DFT results

| formula | method | remark | activation barrier from the separately adsorbed reactants [eV] |
|---|---|---|---|
| Al(CH3CH(CH2)CH3)2* + RuCl2(CO)3* → Al(CH3CH(CH2)CH3)2Cl* + RuCl(CO)3* on the Al-terminated RuAl(100) surface | r2SCAN+rVV10//rev-vdW-DF2 | the same calculation in rev-vdW-DF2 missed its lab check | 0.78 |
| surface step CH$_{2}$CCCCH* + O* → CHCCCCH* + OH* on the (110) face of molybdenum | optB88-vdW//rev-vdW-DF2 | the same calculation in rev-vdW-DF2 missed its lab check | 1.64 |